At the r2SCAN meta-GGA level, C on Si's site next to Mg on Si's site in alpha-quartz SiO2 in P3221 (charge -2, C1 symmetry, local vibrational mode: the 2nd highest of 4, mostly of atoms other than the defect's C, in a phonon gap) shows a share of the mode's kinetic energy (on a nearby Si, the 3rd highest in share of 3 such) of 0.04 and a share of the mode's kinetic energy (on an O 1.27 Å from the defect's C) of 0.02.
At the r2SCAN meta-GGA level, an indium–carbon defect pair (In_Hf–C_O) in monoclinic hafnium dioxide in P21/c (charge +3, at a 3-fold site of O, C1 symmetry, local vibrational mode: the 3rd highest of 3) (remark: the structure may be metastable in r2SCAN) shows a share of the mode's kinetic energy (on the defect's C) of 0.55, a share of the mode's kinetic energy (on an O 1.40 Å from the defect's C) of 0.16, a share of the mode's kinetic energy (on an O 1.42 Å from the defect's C) of 0.13 and a share of the mode's kinetic energy (on an O 1.45 Å from the defect's C) of 0.05.
At the r2SCAN meta-GGA level, a carbon–boron defect pair (C_i–B_Si) in 4H-silicon carbide (4H polytype, charge -1, Cs symmetry, local vibrational mode: the 2nd highest of 3) shows a share of the mode's kinetic energy (on the defect's B) of 0.47, a share of the mode's kinetic energy (on a C 1.57 Å from the defect's B) of 0.34, a share of the mode's kinetic energy (on a C 1.61 Å from the defect's B) of 0.09 and an angle of the motion from the c axis (for the defect's B) of 16 degrees.
At the r2SCAN meta-GGA level, Al on Hf's site next to interstitial H in HfZrO4 in Pc (polar orthorhombic phase, Hf and Zr in alternate (001) planes, charge -2, C1 symmetry, local vibrational mode: the 3rd highest of 3) shows a share of the mode's kinetic energy (on the defect's H) of 0.93 and a share of the mode's kinetic energy (on an O 2.28 Å from the defect's H) of 0.03.
According to r2SCAN meta-GGA, a fluorine–indium defect pair (F_i–In_Si) in silicon (charge 0, C1 but nearly Cs symmetry, local vibrational mode: the only one, mainly a stretch of Si-F) has a share of the mode's kinetic energy (on the defect's F) of 0.67, a share of the mode's kinetic energy (on a Si 1.65 Å from the defect's F) of 0.33 and an angle of the motion from a ⟨111⟩ direction (for the defect's F) of 9 degrees.
At the r2SCAN meta-GGA level, Ca on Ga's site next to P on N's site in wurtzite GaN in P63mc (charge +1, C1 symmetry, local vibrational mode: the 3rd highest of 3, in a phonon gap) shows a share of the mode's kinetic energy (on the defect's P) of 0.72, a share of the mode's kinetic energy (on a Ga 2.25 Å from the defect's P) of 0.10, a share of the mode's kinetic energy (on a Ga 2.28 Å from the defect's P) of 0.07, a share of the mode's kinetic energy (on an N 1.82 Å from the defect's P) of 0.03 and an angle of the motion from the c axis (for the defect's P) of 31 degrees.
At the r2SCAN meta-GGA level, a hydrogen–vacancy defect pair (H_i–V_Hf) in zircon-type hafnium orthosilicate (charge -1, C1 symmetry, local vibrational mode: the 3rd highest of 3 found about its light atoms, in a phonon gap) (remark: further local modes may be missing; may lie within the host's longitudinal optical band) shows a share of the mode's kinetic energy (on an O 1.49 Å from the defect's O) of 0.38, a share of the mode's kinetic energy (on a nearby Si) of 0.28 and a share of the mode's kinetic energy (on the defect's O) of 0.18.
At the r2SCAN meta-GGA level, a boron–boron defect pair (B_Mg–B_Mg) in magnesia (charge 0, C2 symmetry, local vibrational mode: the 3rd highest of 6, shared by the defect's B and B) (remark: the structure may be metastable in r2SCAN) shows a share of the mode's kinetic energy (on one of the defect's two B) of 0.28, a share of the mode's kinetic energy (on the other of the defect's two B) of 0.27, a share of the mode's kinetic energy (on an O 1.49 Å from the defect's B, the higher in share of 2 such) of 0.13, a share of the mode's kinetic energy (on an O 1.49 Å from the defect's B, the lower in share of 2 such) of 0.13 and an angle of the motion from a ⟨111⟩ direction (for one of the defect's two B) of 11 degrees.
At the r2SCAN meta-GGA level, a vacancy of N next to interstitial H in wurtzite AlN in P63mc (charge +2, C3v symmetry, local vibrational mode: the only one, 2-fold degenerate) (remark: the H fills the vacancy) shows a share of the mode's kinetic energy (on the defect's H) of 0.78.
According to r2SCAN meta-GGA, a vacancy of O next to interstitial H in beta-Ga2O3 in C2/m (charge +1, at a 3-fold site of O, Cs symmetry, local vibrational mode: the only one, mainly a stretch of Ga-H) (remark: the H fills the vacancy) has a share of the mode's kinetic energy (on the defect's H) of 0.99.
At the r2SCAN meta-GGA level, a hydrogen–oxygen defect pair (H_i–O_As) in aluminum arsenide (charge 0, Cs symmetry, local vibrational mode: the 8th highest of 10 found about its light atoms, in a phonon gap) (remark: further local modes may be missing) shows a share of the mode's kinetic energy (on an Al 1.86 Å from the defect's H) of 0.29, a share of the mode's kinetic energy (on the defect's O) of 0.14, a share of the mode's kinetic energy (on an Al 1.88 Å from the defect's O, the higher in share of 2 such) of 0.08, a share of the mode's kinetic energy (on an Al 1.88 Å from the defect's O, the lower in share of 2 such) of 0.08, a share of the mode's kinetic energy (on a nearby As, the higher in share of 2 such) of 0.07 and a share of the mode's kinetic energy (on a nearby As, the lower in share of 2 such) of 0.07.
At the r2SCAN meta-GGA level, Hf on Al's site next to interstitial H in alpha-Al2O3 in R-3c (charge -2, C1 symmetry, local vibrational mode: the 2nd highest of 3) shows a share of the mode's kinetic energy (on the defect's H) of 0.97 and an angle of the motion from the c axis (for the defect's H) of 42 degrees.
At the r2SCAN meta-GGA level, a carbon–aluminum defect pair (C_O–Al_In) in c-indium sesquioxide (charge +4, C1 symmetry, local vibrational mode: the 6th highest of 7 found about its light atoms, mostly of atoms other than the defect's C and Al) (remark: further local modes may be missing) shows a share of the mode's kinetic energy (on an O 1.77 Å from the defect's Al, the higher in share of 2 such) of 0.35, a share of the mode's kinetic energy (on an O 1.77 Å from the defect's Al, the lower in share of 2 such) of 0.34, a share of the mode's kinetic energy (on a nearby O) of 0.10 and a share of the mode's kinetic energy (on the defect's Al) of 0.09.